Calculated properties

1. the reaction H2O* → OH* + H* on Mo(110) precovered with 1.7 C6H6 per nm², 1.75 nm² cell: harmonic transition-state theory on RPBE//rev-vdW-DF2 (remark: any barrier to entering the layer is left out) decadic logarithm of the reactive sticking coefficient at 300 °C in the absence of blocking by the layer -5.8
2. CHCCHCHCC* + O* -> CCCHCHCC* + OH* on Rh (100): optB88-vdW//rev-vdW-DF2 (remark: not checked against measurements) reaction energy for separately adsorbed reactants and products 0.11 eV
3. self-trapped holes (a peroxide at charge +2) in amorphous In-Ga-Zn oxide (In:Ga:Zn = 5:1:3), residing within a few Å of oxygen at the upper edge of the valence band, initially bound to zinc at 1.89 Å and to indium at 2.07, 2.24 and 2.24 Å: HSE06 (relaxed in HSE06) (remark: a learned potential made the glass; not checked against measurements, and a related check on crystals missed; one site in one model; the glass itself moved as HSE06 relaxed it) effective correlation energy U_eff -0.22 eV
4. GaAlAs2 (P-4m2) with Mg on 12.5% of the Ga sites (1.4×10²¹ cm⁻³), ordered alloy, periodic array of neutral dopants, at the undoped r2SCAN lattice, no spin-orbit coupling: r2SCAN (remark: not checked against measurements) doped-to-undoped band velocity ratio at the Fermi surface, corrected for supercell band folding 0.91, Bloch character of the unfolded band at the Fermi energy 83 %, Mg band character at E_F 1.3 %, contribution of the replaced host atom to the band at the Fermi surface before doping 1.9 %
5. a-LaAlO3, reaction La-O + HBr → La-Br + H-O of one molecule with one La-O bond, at one 2.32 Å La–O bond chosen for a low-energy product, with the attacked La bonded to 6 O and the leaving O bonded to 4 La at 108°, 112° and 126° to the bond: r²SCAN on r²SCAN+rVV10 geometries (remark: the same calculation in r2SCAN+rVV10 missed its lab check on reaction energies; a learned potential made the glass; other bonds change too; the search is unsure in glasses with a metal; the molecule falls apart with no barrier; the attacked bond doesn't fully break) product-state energy with the free molecule plus empty glass as the zero of energy (negative = more stable) -0.87 eV
6. amorphous In-Ga-O with In:Ga = 1:5, O atom (neighbours Ga at 1.89 Å (which has 4 O), Ga at 1.92 Å (4 O), Ga at 1.94 Å (4 O)), quenched structure 4, no defects, broadening of 1 eV, energy axis shifted so the ZnO peak matches experiment: r²SCAN with a full core hole (remark: not checked against measurements; a learned potential made the glass) peak absorption cross section at the oxygen K edge (1st peak out of 3) 1.44 Mb, X-ray absorption cross-section σ at the 2nd of 3 O K-edge peaks 0.85 Mb, maximum cross-section of the 3rd of 3 peaks in the O K-edge absorption spectrum 0.43 Mb
7. O3 adsorbed on Ir(211) precovered with 1.8 CH2CHCH2 per nm², 1.09 nm² cell: RPBE//rev-vdW-DF2 (remark: the same calculation in rev-vdW-DF2 missed its lab check on clean surfaces; a stray imaginary mode, so a lower structure may lie near; an adsorbed state may be short-lived; it may split as it lands) E_ad (negative = bound) -2.78 eV
8. MgO in Fm-3m, Co on Mg's site, charge +2, spin 1/2, about D3d symmetry, nucleus: Co with 6 O at 1.92 Å, part of the defect and with the most spin: HSE06 (remark: transition-metal guests' couplings missed their lab check; the orbital term is left out, and may be large) smallest-magnitude principal value of the ⁵⁹Co hyperfine tensor 177 MHz, ⁵⁹Co principal A value (middle by magnitude) -238 MHz, cobalt-59 hyperfine interaction tensor eigenvalue of greatest magnitude -238 MHz, core spin-polarization correction to the ⁵⁹Co isotropic hyperfine parameter a_iso -312 MHz